rev-vdW-DF2 run on solid C8H18Cl4Si2 (SMILES CC(C)(C)[Si](Cl)(Cl)[Si](Cl)(Cl)C(C)(C)C), molecular crystal, SG P-1, 1 f.u./primitive cell (remark: this method missed its lab check on differences between like compounds; this functional's sublimation energies depend on the pseudopotentials) finished: static sublimation energy (no vibrations) = 100.2 kJ/mol, sublimation enthalpy at 298 K = 96.0 kJ/mol, energy to separate the crystal into unrelaxed molecules = 101.1 kJ/mol, energy change of a free molecule on relaxing from its shape in the crystal = -0.9 kJ/mol
LAK on r²SCAN geometries run on a-InGaZnO4 (cooling rate 3 K/ps), O atom (bonded to 2 Ga and 1 Zn at 1.86 to 1.94 Å), no defects, quench #1 (remark: such values missed their lab check; a learned potential made the glass) finished: quadrupole coupling C_Q of ¹⁷O = 4.14 MHz
ωB97X-D3(BJ) run on gaseous BH, name: boron monohydride finished: zero-point energy = 0.147 eV, harmonic wavenumber = 2369 cm-1
HSE06-D3//r²SCAN+rVV10 run on adsorbed H2 on amorphous HfO2 at an OH coverage of 6.7 groups per nm², molecularly adsorbed at 0.84 per nm² (remark: not checked against measurements; one small patch, and a learned potential made the glass) finished: adsorption energy (negative if bound) = -0.15 eV